Computed values

BaVO3 (P21/m) was studied in BEEF-vdW, where its magnetic moment equals 0.2 μ_B/atom. Within SCAN, VTi2NbO8 (Cmm2) is found to have a magnetic moment of 0.2 μ_B/atom. Within r²SCAN+rVV10, Cr2NbTe6 (P-31m) (remark: not the ground state) is found to have a magnetic moment of 0.6 μ_B/atom. MoCrIr6 (P4/mmm) (-1.5% uniaxial strain along [100]) was studied in GGA-PBEsol, where its magnetic moment equals 0.2 μ_B/atom.